First-principles data

| compound | space group | case | theory | remark | valence band maximum below the vacuum level [eV] |
|---|---|---|---|---|---|
| RbAuS$_{2}$ | P4/mbm | (101)-oriented surface, slab thickness = 14.5 Å | r²SCAN | - | 4.57 |
| WTiO$_{4}$ | P2$_{1}$ | (001)-oriented surface, slab thickness = 10.1 Å | r²SCAN+rVV10 | - | 6.17 |
| vacancy-ordered double perovskite Rb$_{2}$PdBr$_{6}$ | - | (110)-oriented surface, slab thickness = 7.3 Å | HISS | - | 7.68 |
| antifluorite Li$_{2}$S | Fm$\bar{3}$m | (110)-oriented surface, slab thickness = 16.1 Å | r²SCAN | - | 5.69 |
| CaHgBr$_{2}$ | R$\bar{3}$m | (11$\bar{2}$0)-oriented surface, slab thickness = 18.7 Å | LDA | doubtful: the cells may differ in a second way, such as a distortion that only some of them made, so their differences needn't come from the stated change | 4.67 |
| GeS$_{2}$ | Fdd2 | (010)-oriented surface, slab thickness = 20.7 Å | optB88-vdW | - | 6.37 |
| Pb5S3SeTe | Imm2 | (100) surface, 8.5 Å film | r²SCAN | - | 4.35 |
| Cs$_{2}$Tl$_{3}$Cl$_{5}$ | C2/m | (010)-oriented surface, slab thickness = 9.1 Å | r²SCAN | - | 5.20 |
| Sr$_{3}$Cu$_{2}$O$_{5}$ | Immm | (010)-oriented surface, slab thickness = 3.9 Å | HSE | - | 3.81 |
| Mg2ZnO3 | Cmc21 | (100) surface, 4.9 Å film | TASK | - | 5.04 |
| AgCl | - | (001)-oriented film, approximately 8 Å thick, with Na on the outermost Ag sites | BLYP | - | 5.02 |
| LiScI$_{4}$ | C2/m | 2D form, number of layers: 1 | MS2 | - | 6.37 |
| CdCo$_{2}$F$_{6}$ | P$\bar{3}$1m | (10$\bar{1}$0)-oriented surface, slab thickness = 13.4 Å | GGA-PBEsol | - | 5.13 |
| SiBiTe$_{3}$ | - | 2D form | r²SCAN | - | 5.54 |
| Rb$_{3}$HCl$_{2}$ | P$\bar{3}$m1 | (10$\bar{1}$0)-oriented surface, slab thickness = 11.7 Å | mBEEF | - | 3.86 |
| GaAl$_{4}$PAs$_{4}$ | Cm | (010)-oriented surface, slab thickness = 4.0 Å | LDA | - | 5.84 |